First-principles data

| crystal | space group | system | functional | remark | result |
|---|---|---|---|---|---|
| CoNi3Si8 | R-3m | As substituting for Si (site 3 of 4), 12.5% As | PBEsol | - | electronic density of states near the Fermi level (within about 0.4 eV) 0.315 states/eV per atom |
| W2B (ditungsten boride) | I4/mcm | molybdenum incorporated on the tungsten sublattice, 1 in 16 | r²SCAN+SOC | - | electronic density of states near the Fermi level (within about 0.4 eV) 0.496 states/eV per atom |
| Nb2Mo2Se6TeS | P3m1 | - | PBE+D3(BJ) | - | electronic density of states near the Fermi level (within about 0.4 eV) 0.447 states/eV per atom |
| Ag-In-Sn compound Ag3In2Sn | P4/mmm | lithium incorporated on the silver sublattice (next to 4 Ag and 8 In), 16.7% Li | AM05 | - | electronic density of states near the Fermi level (within about 0.4 eV) 0.326 states/eV per atom |
| Ge15P | Fmm2 | middle pair | GFN1-xTB (tight binding) | - | electronic density of states near the Fermi level (within about 0.4 eV) 0.081 states/eV per atom; pair association energy (negative favors association) -0.380 eV |
| Mo3VS2Te6 | Pmm2 | - | LDA | doubtful: the average over energy may be far from the value at the Fermi level itself, and can even change the other way | electronic density of states near the Fermi level (within about 0.4 eV) 0.342 states/eV per atom |
| rhodium platinum oxide RhPtO4 | Cmmm | - | PBEsol | - | electronic density of states near the Fermi level (within about 0.4 eV) 0.554 states/eV per atom |
| lithium silver tantalum telluride LiAgTa2Te6 | C2/m | - | r²SCAN+SOC | - | electronic density of states near the Fermi level (within about 0.4 eV) 0.190 states/eV per atom |
| MoGeSi | Pmn2_1 | - | PBE | - | electronic density of states near the Fermi level (within about 0.4 eV) 0.118 states/eV per atom |
| Ni-Al compound NiAl7 | C2/m | neutral carbon in an interstitial position, 32-atom cell | r²SCAN | - | electronic density of states near the Fermi level (within about 0.4 eV) 0.325 states/eV per atom |
| NbWS2Se2 | P-6m2 | - | TPSS | doubtful | electronic density of states near the Fermi level (within about 0.4 eV) 0.392 states/eV per atom |
| TiC (titanium carbide) | P6_3/mmc | - | PBE | - | electronic density of states near the Fermi level (within about 0.4 eV) 0.138 states/eV per atom |
| Ba3TaTi2O9 | P-3m1 | neutral O vacancy (next to 1 Ta and 1 Ti), 30-atom cell | PBE | - | electronic density of states near the Fermi level (within about 0.4 eV) 0.314 states/eV per atom |
| Mo3Sb7 | Im-3m | - | LDA | doubtful | electronic density of states near the Fermi level (within about 0.4 eV) 0.713 states/eV per atom |
| Co4HfZrSi2Ge2 | Amm2 | - | LDA | - | electronic density of states near the Fermi level (within about 0.4 eV) 0.619 states/eV per atom; enthalpy of mixing ΔH_mix from the Cmmm end members Co4HfZrSi4 and Co4HfZrGe4 1.853 meV per atom |
| Ti-Ta-Al compound TiTaAl6 | Cmmm | niobium incorporated on the tantalum sublattice, 1 in 4 | r²SCAN | - | electronic density of states near the Fermi level (within about 0.4 eV) 0.294 states/eV per atom |
| ZrCuSiAs | P4/nmm | neutral copper antisite on the arsenic site, 32-atom cell | LDA | - | electronic density of states near the Fermi level (within about 0.4 eV) 0.237 states/eV per atom |
| Pt3TeSe5 | P3m1 | phosphorus incorporated on the selenium sublattice (site 3 of 5), 5% P | rev-vdW-DF2 | doubtful: the average over energy may be far from the value at the Fermi level itself, and can even change the other way | electronic density of states near the Fermi level (within about 0.4 eV) 0.294 states/eV per atom |
| Zr-Nb compound ZrNb2 | Fd-3m | - | PBEsol | - | electronic density of states near the Fermi level (within about 0.4 eV) 1.553 states/eV per atom |
| Ge2SbGaTe5 | P3m1 | indium incorporated on the germanium sublattice (site 1 of 2), 25% In | LDA | - | electronic density of states near the Fermi level (within about 0.4 eV) 0.305 states/eV per atom |
| cesium osmium oxide CsOs2O6 | I4_1/amd | hydrogen incorporated on the oxygen sublattice, 1 in 24 | r²SCAN+D3(BJ) | - | electronic density of states near the Fermi level (within about 0.4 eV) 0.529 states/eV per atom |
| Be-Li compound Be2Li | Fd-3m | neutral missing beryllium atom, 48-atom cell | PW91 | - | electronic density of states near the Fermi level (within about 0.4 eV) 0.271 states/eV per atom |
| Mg-Al compound MgAl7 | R-3m | - | revPBE+D3(BJ) | - | electronic density of states near the Fermi level (within about 0.4 eV) 0.360 states/eV per atom |
| fluorite-type nickel disilicide | - | cobalt incorporated on the nickel sublattice, 1 in 16 | AM05 | doubtful | electronic density of states near the Fermi level (within about 0.4 eV) 0.309 states/eV per atom |
| magnesium copper arsenide MgCuAs | P4/nmm | - | PBEsol | - | electronic density of states near the Fermi level (within about 0.4 eV) 0.094 states/eV per atom |
| platinum nickel silicide PtNiSi2 | Pm | germanium incorporated on the silicon sublattice (next to 2 Ni, 4 Pt and 5 Si), 16.7% Ge | r²SCAN | - | electronic density of states near the Fermi level (within about 0.4 eV) 0.279 states/eV per atom |
| TiGeSi2C2Sn2 | P3m1 | - | PBE | - | electronic density of states near the Fermi level (within about 0.4 eV) 0.432 states/eV per atom; spin polarisation of the electronic states near the Fermi level 31.68 %; largest local magnetic moment (spin contribution) 1.226 μB |
| Li2AgAl | F-43m | - | SCAN | - | electronic density of states near the Fermi level (within about 0.4 eV) 0.317 states/eV per atom |
| Ni-Au-Cu-Sn compound Ni6AuCu2Sn3 | P-3m1 | - | PBEsol | - | electronic density of states near the Fermi level (within about 0.4 eV) 0.538 states/eV per atom |
| LaPt3Ga2 | P6/mmm | Al substituting for Ga, 25% Al | LDA | doubtful | electronic density of states near the Fermi level (within about 0.4 eV) 0.481 states/eV per atom |
| Hf2InC MAX phase | P63/mmc | - | vdW-DF-cx | - | electronic density of states near the Fermi level (within about 0.4 eV) 0.277 states/eV per atom |
| Mn-Ir-Pt compound Mn6IrPt | P-6m2 | under +1% of biaxial strain in the (0001) plane | revPBE | - | electronic density of states near the Fermi level (within about 0.4 eV) 0.922 states/eV per atom |